Q: What does r2SCAN+rVV10 give for YLa2Sb2 [P4/mbm]?
A: The modulus of rigidity is 32.6 GPa, the elastic modulus is 83.0 GPa, the lateral contraction ratio ν is 0.27, the volumetric mass density is 6.44 g/cm3, the bulk modulus is 61.1 GPa and the elastic anisotropy index Aᵁ is 0.50.

Task: estimate the r²SCAN result for SmOF [Pnma].
Answer: electron effective mass along [100] 1.1 m0, m_e*[001] 1.5 m0 and b-axis electron effective mass 1.7 m0

Task: estimate the r²SCAN result for IrSc2Ge2 [P4/mbm].
Answer: abs(C_Q) for Ge 36.9 MHz and highest-frequency Ge NQR line 6.01 MHz

Task: estimate the r²SCAN result for NiCo5 [Amm2].
Answer: N(E_F) 0.77 per eV per atom

Task: estimate the r²SCAN result for Co5V3Ti4 [Amm2].
Answer: formation energy from the elements -0.22 eV per atom

Task: estimate the r²SCAN result for Bi2Pd9Hf [P4/mmm].
Answer: Im ε_inter at ħω = 0.5 eV 38, Im ε_inter at ħω = 0.75 eV 44, Im ε_inter at ħω = 1 eV 36, Im ε_inter at ħω = 1.25 eV 32, Im ε_inter at ħω = 1.5 eV 28 and Im ε_inter at ħω = 2 eV 33

Task: estimate the r2SCAN+rVV10 result for Sr11P10 [I4/mmm].
Answer: Sr 4d partial density of states at the Fermi level per eV per Sr atom 0.13 and P 3p partial density of states at the Fermi level per eV per P atom 0.43

Q: What does r2SCAN+rVV10 give for Ag3SbSe4 [I-42m]?
A: The reflectance dip wavelength is 680 nm and the reflectivity at the bottom of the spectral dip is 20 %.

Q: What does r²SCAN give for GaMn3Hf2 [R-3m]?
A: The density of states at the Fermi level with spin-orbit coupling is 0.74 per eV per atom.

Q: What does r2SCAN shifted to the HSE06 gap+SOC give for MoW2Te4Se2 [P3m1]?
A: The n(0) is 3.72, the ε_inf is 13.8, the real refractive index (589 nm) is 4.17, the long-wavelength birefringence is 0.826, the optical birefringence at 589 nm is 0.903 and the direct optical absorption onset E_onset at 1 μm⁻¹ is 1.21 eV.

Q: What does r2SCAN+rVV10 give for C11H14BrNO3 [P21]?
A: The volume is 9.7 Å^3/atom.

Task: estimate the r²SCAN result for NaCr5Se8 [C2/m].
Answer: formation energy from the elements -0.90 eV per atom

Q: What does r²SCAN give for Sn2GaZr5 [I4/mcm]?
A: The modulus of rigidity is 57.1 GPa, the elastic modulus is 147 GPa, the lateral contraction ratio ν is 0.28, the volumetric mass density is 7.33 g/cm3, the bulk modulus is 112 GPa and the elastic anisotropy index Aᵁ is 0.36.

Task: estimate the r²SCAN result for Ga5CuNiLa [Imm2].
Answer: elastic stiffness C11 156 GPa, elastic stiffness C12 73.3 GPa, elastic stiffness C13 45.9 GPa, elastic stiffness C22 181 GPa, elastic stiffness C23 65.0 GPa and elastic stiffness C33 152 GPa

Task: estimate the HSE06 result for PuPaNa2S4 [P2/m].
Answer: calculated energy gap for one spin direction 3.84 eV

Task: estimate the r²SCAN result for Ag2MgSr6 [Immm].
Answer: Sr 4d partial density of states at the Fermi level per eV per Sr atom 0.87 and Ag 4d partial density of states at the Fermi level per eV per Ag atom 0.023

Q: What does r2SCAN+rVV10 give for Bi3La4N2 [C2/m]?
A: The reflectance dip wavelength is 720 nm and the reflectivity at the bottom of the spectral dip is 28 %.

Q: What does r²SCAN give for Au5Zn2Al2 [C2/m]?
A: The unscreened plasma energy of the conduction electrons is 7.22 eV, the minimum unscreened plasma energy over polarizations is 7.06 eV, the −Re(ε)/Im(ε) at a wavelength of 633 nm is 0.87, the solar absorptivity of the opaque material is 21 %, the daylight transmission at 10 nm thickness is 21 % and the spectral width of the hyperbolic regime is 0.00 eV.

Task: estimate the HSE06 result for C8H4Cl2CuN2S4 [C2/m].
Answer: maximum absolute local magnetic moment on Cu (atomic-sphere integration) 0.68 μ_B

Task: estimate the r²SCAN result for Rh9La2B6 [P6/mmm].
Answer: N(E_F) 0.22 per eV per atom

Task: estimate the r²SCAN result for Al3Zn5Dy [I4/mmm].
Answer: Im ε_inter at ħω = 0.5 eV 107, Im ε_inter at ħω = 0.75 eV 75, Im ε_inter at ħω = 1 eV 65, Im ε_inter at ħω = 1.25 eV 57, Im ε_inter at ħω = 1.5 eV 51 and Im ε_inter at ħω = 2 eV 33

Task: estimate the r2SCAN shifted to the HSE06 gap result for KHAs2O6 [P21/c].
Answer: n(0) 1.66, ε_inf 2.75, real refractive index (589 nm) 1.68, long-wavelength birefringence 0.016, optical birefringence at 589 nm 0.016 and Abbe number (ν_d) 53

Task: estimate the r2SCAN+U result for SnCoF4 [C2].
Answer: principal component of the electric field gradient at the tin site -22.2 ×10²¹ V/m² and EFG asymmetry (Sn) 0.48

Task: estimate the r²SCAN result for sodium hexafluoroniobate [R-3].
Answer: Nb–F nearest-neighbor distance 1.90 Å and Na–F nearest-neighbor distance 2.27 Å